Computed values

1. dehydrated a-SiO2 (strained, exposed Si sites, 1.4 free OH nm⁻²), F atom (bonded to Si of the surface) of reacted XeF2 (split into FXe (on O) and F (on Si)), coverage 0.69 per nm²: r2SCAN on r2SCAN+rVV10 geometries (remark: one small patch, and a learned potential made the glass; the surface is metastable, as it has a lower form; other products may be lower) ground-state q_Bader(F) -0.84 e, Bader charge on core-ionised F, counting the hole's positive charge 0.01 e, Bader electrons gained by the adsorbate upon core-hole creation (overestimates the charge transfer) 0.13